DFT-LDA predicts that palladium cobalt nickel silicide (Pd$_2$CoNiSi$_4$) (P4mm) (1/1 SL) (remark: doubtful: it includes the strain energy of another functional's geometry) has a formation energy of -0.52 eV per atom.

PBE0@PBE gives GaBP$_2$ (P3m1) a computed band gap of 1.66 eV.

DFT-LDA predicts that intermetallic MnCrRhCo (P4/nmm) (1/1 SL) has a computed band gap of 0.00 eV.

SevenNet-0 (machine-learned potential) predicts that LiBiO3 (R-3c) has a formation energy of -1.22 eV per atom.

DFT-LDA predicts that intermetallic Li$_2$AgBi (F$\bar{4}$3m) has a density of states within about 0.4 eV of the Fermi level of 0.106 states/eV per atom.

DFT (PBEsol) gives rutile VO2 (P42/mnm) a magnetic moment of 0.33 μB per atom.

PBE+D3(BJ) predicts that WMoSe2S2 (P3m1) (2 + 2 superlattice) has a density of 7.489 g/cm³, a mean distance to the nearest neighbour of 2.448 Å, a lattice constant a of 3.214 Å, a lattice constant c of 12.44 Å, a mean distance from Se to its 3 nearest neighbours of 2.527 Å and a mean distance from S to its 3 nearest neighbours of 2.409 Å.

PBE+D3(BJ) predicts that a freestanding sheet of ZrNBr (bilayer, one layer rotated by 180°, Br directly above Br) has an electron affinity of 4.64 eV.

DFT (PBEsol) gives PdTeSe (P3m1) a density of states within about 0.4 eV of the Fermi level of 0.427 states/eV per atom.

DFT (PBE) predicts that yttrium tantalum oxide (YTaO$_4$) (I$\bar{4}$m2) (remark: doubtful) has an electron effective mass of 0.50 electron masses.

r2SCAN meta-GGA predicts that Mg$_3$Zn$_3$S$_2$Se$_4$ (Pmn2$_1$) (2/2 SL) (remark: doubtful) has a hole mass (harmonic mean over directions) of 0.463 m_e.

PBEsol+D3 gives Zn$_6$SSe$_5$ (Cm) a computed band gap of 1.28 eV.

vdW-DF-cx predicts that intermetallic Nb$_3$Ir (Pm$\bar{3}$n) (remark: doubtful: it includes the strain energy of another functional's geometry) has a formation energy of -0.41 eV per atom.

DFT (PBEsol) gives Ga$_3$AlN$_2$SbP (Pm) (2/2 SL) a density of 5.051 g/cm³, a mean distance to the nearest neighbour of 2.067 Å, a lattice constant a of 6.238 Å, a lattice constant b of 3.262 Å, a lattice constant c of 13.76 Å and a β of the conventional cell of 101.8 °.

DFT (PBE) gives NaBiTeSe (P3m1) (4/4 SL) a volume of 38.5 Å³ per atom.

DFT-LDA predicts that a freestanding sheet of BiInSeTe$_2$ (remark: doubtful) has an electron affinity of 5.08 eV.

PET-OMAD-S (machine-learned potential) predicts that TiNbCuRuAl$_4$ (P$\bar{4}$m2) (2/2 SL) has a bulk modulus of 134 GPa.

DFT (PBE) gives LaCeCu2Sn2 (P-3m1) (1 + 1 superlattice) (remark: doubtful: it includes the strain energy of another functional's geometry) a formation energy of -0.51 eV per atom.

HSE06 hybrid DFT gives a sheet of WSe2 (two layers, parallel, Se over Se) (remark: doubtful: the step to a band edge, which was taken from another method's bands, may not hold here) a computed band gap of 2.07 eV.

DFT (PBEsol) predicts that zinc-blende AlP (F-43m) has a computed band gap of 1.45 eV. In experiments on AlP (F-43m), the band gap is 2.45 eV (zincblende, 298 K, indirect).

PBE+D3(BJ) predicts that cesium rubidium tin bromide (CsRbSn$_2$Br$_6$) (P4/mmm) (2/2 SL) has a hole mass (harmonic mean over directions) of 0.047 m_e.

rSCAN predicts that AlInGa2Sb4 (P222) (1:1 superlattice) (remark: doubtful: it includes the strain energy of another functional's geometry) has a formation energy of 0.05 eV per atom.

DFT (PBE) predicts that intermetallic NbWMo$_6$ (Pmmm) (1/1 SL) has a density of 11.03 g/cm³, a mean distance to the nearest neighbour of 2.743 Å, a lattice constant a of 3.175 Å, a lattice constant b of 6.357 Å, a lattice constant c of 6.357 Å and a mean distance from W to its 8 nearest neighbours of 2.755 Å.

GFN1-xTB (tight binding) predicts that NbWS$_2$Se$_2$ (Pm) (1/1 SL) has a density of states within about 0.4 eV of the Fermi level of 0.507 states/eV per atom, a shear modulus (Hill average) of 30.56 GPa and a Young's modulus (Hill average) of 79.19 GPa.